Computed values

Task: estimate the r2SCAN result for rhombohedral Te2Se [No. 160].
Answer: calculated direct band gap 0.931 eV

Task: estimate the PET-OMat-S (machine-learned potential) result for rhombohedral Sn4Ge5Si5 [No. 160] ((0001) plane strained biaxially by -2%).
Answer: cell volume per atom 25.1 Å^3/atom